Crystal  Symmetry  System  Theory  Remark  Result
D019 Ni₃In(0001)  -  -  r2SCAN  on (0001), with the saddle 0.73 eV below the gas  barrier to splitting gaseous H2S in r2SCAN 0.00 eV
triclinic Bi1 Cu1 O8 W2  No. 2  -  HSE06  -  net moment 0.00 μB/atom
trigonal Hf1 O6 Pr1 Sb1  No. 149  -  r2SCAN  -  density 6.97 g/cm³; energy above competing phases 47 meV/atom
cubic Rh15 V1 Y16  No. 225  -  r2SCAN  -  energy of formation -0.81 eV/atom
ZnAl2Te4  I-4  -  r2SCAN+rVV10  -  volume 30.5 Å³/atom
monoclinic As2 O11 Ti4  No. 15  -  r2SCAN (on a learned potential's structures, which DFT didn't relax again where its forces were small, with any size correction from that potential's own relaxations)  here with no correction for the supercell's size  migration barrier for O by vacancies in all three directions 1.45 eV
tetragonal Au4 Sc1 Zr1  No. 123  -  r2SCAN  -  calculated band gap 0.00 eV
tetragonal As32 Be16 C1 Ge15  No. 81  -  r2SCANh  -  calculated band gap 1.30 eV
monoclinic ordered InTe₀.₅Se₀.₅  No. 6  point defect V_Se×  r2SCAN  -  change of the net moment by a vacancy 0.00 μB
Ti3Nb2B6  Cmmm  temperature: 1600  PET-MAD, by classical dynamics  -  mean linear thermal expansion from 300 K to 1600 K in dynamics under a universal potential 8.2 10⁻⁶/K
tetragonal BaWO₄  -  -  r2SCAN  -  surface energy of the lowest termination of (001) 0.446 J/m²
calcite-type AlBO₃  -  -  DD-RSH-CAM  -  calculated band gap 10.30 eV